Computed values

When CdHgMg2Se4 (Pmm2) is calculated with PET-OMAD-S (machine-learned potential), the lowest ω_opt(Γ) (< 0 if imaginary) is 24.47 cm⁻¹.

When C4PbSi3 (Cm, monoclinic) is calculated with GFN1-xTB (tight binding), the lowest ω_opt(Γ) (< 0 if imaginary) is 117.1 cm⁻¹.

We ran AM05 on ordered Si0.5Ge0.5 (Pmma, orthorhombic) and found that its lowest ω_opt(Γ) (< 0 if imaginary) is 100.1 cm⁻¹.

We ran PBEsol on Cl3CsCu2 (Cmcm, orthorhombic) and found that its lowest ω_opt(Γ) (< 0 if imaginary) is -32.38 cm⁻¹, its direction-averaged optical dielectric constant is 3.452 and its n_∞ (orientational average) is 1.858.

When wurtzite HgS (P63mc) is calculated with PBEsol, the lowest ω_opt(Γ) (< 0 if imaginary) is 24.77 cm⁻¹.

When BiK2NbO6 (Fm-3m, cubic) is calculated with PBEsol, the lowest ω_opt(Γ) (< 0 if imaginary) is 82.97 cm⁻¹.

We ran PBEsol on cubic BiK3 (-1% axial strain in the [110] direction) and found that its lowest ω_opt(Γ) (< 0 if imaginary) is 55.08 cm⁻¹.

When Mo2Ga (P63/mmc) is calculated with PBE, the lowest ω_opt(Γ) (< 0 if imaginary) is -77.09 cm⁻¹.

We ran PW91 on an isolated sheet of S2W and found that its lowest ω_opt(Γ) (< 0 if imaginary) is 286.7 cm⁻¹.

When GeSi7 (Cm) (at 1 GPa) is calculated with Tersoff (force field), the lowest ω_opt(Γ) (< 0 if imaginary) is 142.7 cm⁻¹.

We ran PBE+D3(BJ) on trigonal Te (shear strain of +0.75% between the [1-100] and [11-20] directions) and found that its lowest ω_opt(Γ) (< 0 if imaginary) is 80.51 cm⁻¹.

When MgN2 (I4/mmm) is calculated with PET-MAD-S 1.6 (machine-learned potential), the lowest ω_opt(Γ) (< 0 if imaginary) is 164.9 cm⁻¹.

When AuCuPdSn (Pmm2, orthorhombic) is calculated with PET-OMat-S (machine-learned potential), the lowest ω_opt(Γ) (< 0 if imaginary) is 52.57 cm⁻¹.

When Ag3Co3Fe2 (P4mm, tetragonal) is calculated with SevenNet-0 (machine-learned potential), the lowest ω_opt(Γ) (< 0 if imaginary) is -31.72 cm⁻¹.

When CZn2 (Fm-3m, cubic) is calculated with AM05, the lowest ω_opt(Γ) (< 0 if imaginary) is 207.6 cm⁻¹.

When YInN2 (P3m1) is calculated with PBE, the lowest ω_opt(Γ) (< 0 if imaginary) is 99.87 cm⁻¹.